hybrid DFT (HSE06) gives ScPt2Si2 [P4/nmm] (remark: doubtful: it includes the strain energy of another functional's geometry) an E$_{form}$ of -1.1 eV per atom.
rev-vdW-DF2 predicts that the (101) surface of Ti$_5$Ru$_4$Pd [P4/mmm, tetragonal] (9.0 Å thick film) has a computed bandgap of 0.0 eV.
optB88-vdW gives the neutral point defect H$_{i}$ in YTi$_2$Rh$_2$ [I4/mmm, tetragonal] (supercell of 25 atoms) a DOS within ~0.4 eV of E$_F$ of 0.868 states/eV per atom.
DFT (r2SCAN) predicts that the point defect Ba$_{K}$ in KNaLi$_2$S$_2$ [P4mm, tetragonal] (1 out of 4) has a substitution energy E$_{sub}$ of 0.6 eV.
DFT (LDA) gives LaNiSb [P6$_3$/mmc, hexagonal] (remark: doubtful: it includes the strain energy of another functional's geometry) an E$_{form}$ of -0.9 eV per atom.
DFT (r2SCAN) predicts that Co$_6$PdNi [P3m1, trigonal] has a DOS within ~0.2 eV of E$_F$ of 0.790 states/eV per atom, a spin polarization near the Fermi level of -65.33 % and a maximum site-projected spin moment of 2.037 μB.
HSE12s predicts that MnCo2Ge [I4/mmm] (remark: doubtful) has an atomic volume of 14 A^3/atom.
hybrid DFT (HSE06) predicts that the (110) surface of Ir3Rh2 [I4/mmm] (3.8 Å film) (remark: doubtful: it includes the strain energy of another functional's geometry) has an E$_{surf}$ of 3.1 J/m^2.
r2SCAN+SOC predicts that the neutral point defect Al$_{Zn}$ in Y$_3$Zn$_2$Al$_3$ [Cmcm, orthorhombic] (supercell of 48 atoms) has a DOS within ~0.4 eV of E$_F$ of 0.627 states/eV per atom.
DFT (r2SCAN) predicts that InAl$_3$P$_3$Sb [Pm, monoclinic] has an E$_{form}$ of -0.5 eV per atom.
DFT (LDA) gives Ta$_2$Sn$_3$S$_2$Se$_8$ [P3m1, trigonal] a DOS within ~0.4 eV of E$_F$ of 0.317 states/eV per atom.
DFT (r2SCAN) gives a neutral Pd vacancy (site 2 of 7) in Pt5Pd7 [Cm] (36-atom cell) an average outward displacement of the defect's nearest neighbors of -0.056 Å and a greatest distance moved by any host atom of 0.069 Å.